Calculated properties

| compound | symmetry | system | theory | remark | result |
|---|---|---|---|---|---|
| Al2ScIn3N6 | #157 | under uniaxial strain of -1.6% in the [11-20] direction | PBE | without LO-TO splitting | top zone-centre optical mode 667 cm-1 |
| IrLaSi3 | #107 | (001) in-plane biaxial strain of -1% | PET-OMat-S (machine-learned potential) | - | frequency of the lowest Γ-point optical mode (negative values denote imaginary frequencies) 114.5 cm-1 |
| GeTeO4 | #65 | at the lattice parameters of SnTeO4 | TPSS | - | calculated band gap Eg 0.27 eV |
| zinc-blende AlP | F-43m | +1% biaxial strain in the (001) plane | GFN1-xTB (tight binding) | - | E_strained − E_unstrained 1.319 meV atom⁻¹; average of the two in-plane principal stresses (tension taken as positive) 0.940 GPa |
| AlBaSiH | #156 | (0001) in-plane biaxial strain of -1% | rSCAN | - | hole conductivity effective mass (directional harmonic mean) 0.604 m_0 |
| Al4AsN3 | P-43m | - | PBEsol | - | average volume per atom 13.0 A^3/atom |
| Tl4Ni6B | #194 | - | PBE | - | lattice constant a 5.410 Å; unit-cell edge length c 13.63 Å |
| TiPbSr2O6 | #87 | - | PBEsol | - | E − E(P4/mmm) -66.07 meV atom⁻¹ |